Simulation summary

The (110) face of NaMnSi2O6 (space group C2/c, #15) (12.6 Å thick) was studied in HISS, where its electron affinity equals 4.4 eV.
The (101) surface of Au2ZnAt4 (space group I-42m) (11.4 Å film) was studied in HSEsol, where its electron affinity equals 3.9 eV.
The (100) face of BaMg2As2 (space group I4/mmm, #139) (8.6 Å thick) was studied in LDA, where its electron affinity equals 3.8 eV.
Within vdW-DF2, the (010) face of ordered Hg0.5Zn0.5S0.5Se0.5 (space group Pm, #6) (14.1 Å thick) is found to have an electron affinity of 5.1 eV.
The (100) surface of AgGaO2 (space group Pna21) (10.9 Å film) was studied in r2SCAN, where its electron affinity equals 5.2 eV.
Within HSEsol, the (11-20) surface of AgAlSe2 (space group P3m1) (7.4 Å film) is found to have an electron affinity of 3.4 eV.
The (010) face of InAlTe3 (space group P2_1/c, #14) (12.2 Å thick) was studied in LDA, where its electron affinity equals 4.9 eV.
Within HSE06, the (001) face of SnGe2 (space group I4_1/amd, #141) (slab thickness 4.5 Å, H-passivated) is found to have an electron affinity of 2.6 eV.
Within r2SCAN, the (100) face of Cs2CuAuBr6 (space group I4/mmm, #139) (7.5 Å thick) is found to have an electron affinity of 5.1 eV.
Within rev-vdW-DF2, the (010) face of Rb2ZrCl4Br2 (space group C2/m, #12) (3.6 Å thick) is found to have an electron affinity of 3.6 eV.
The (110) surface of GeSiC (space group I41md) (7.1 Å film) was studied in PBEsol, where its electron affinity equals 4.7 eV.
Within rev-vdW-DF2, a 2D form of ordered HfS1.5Te0.5 (space group C2/m, #12) (3-layer) (remark: doubtful) is found to have an electron affinity of 5.2 eV.